First-principles data

compound & system & functional & remark & defect-induced increase in the s-electron population of the atom's sphere \\
\hline
a-InGaO (In:Ga = 3:1) & In atom (with a share of the trapped electrons; neighbours O at 2.07, 2.22, 2.23 and 2.34 Å; H at 1.70 Å; nearest metal Ga at 2.88 Å; 1.7 Å from the defect) at an O vacancy with one H 2.3 Å away (charge -1; as H on metal; the missing O was bonded to 4 In; the metals nearest to the vacant site are Ga at 1.6 Å, In at 2.2 Å, In at 2.3 Å, In at 2.6 Å and In at 3.7 Å) & DFT-r2SCAN & a learned potential made the glass; it may ionize in a larger cell; metals trap two of the electrons, and in HSE06 such forms are almost never as stable as charge +1 & 0.08 \\